Computed values

According to transition-state theory on rev-vdW-DF2//r²SCAN+rVV10 (no better than guessing on published processes), the initial uptake of HfCl4 after the inhibitor bis(dimethylamino)dimethylsilane (100 Pa; a full layer wherever it stays) on clean Cu(111) vs. amorphous SiO$_{2}$ with 4.1 OH/nm² (precursor at 10 Pa) (remark: this method missed its lab check on sticking probabilities; first steps on ideal surfaces, not a film's selectivity; one patch of a glass that a learned potential made; the limits are for a further step that takes 1 s or no time; the slab has a lower form; this approach missed its lab check on selectivity; uptake on SiO2 is rough) has a lower bound on the base-10 logarithm of the uptake rate on Cu(111) relative to SiO$_{2}$ at 150 °C of -7.2, a lower bound on the base-10 logarithm of the uptake rate on Cu(111) relative to SiO$_{2}$ at 250 °C of -8.0, an upper bound of log_10(r_Cu(111)/r_SiO$_{2}$), r = uptake rate, at 150 °C of 1.6 and an upper bound of log_10(r_Cu(111)/r_SiO$_{2}$), r = uptake rate, at 250 °C of 2.2.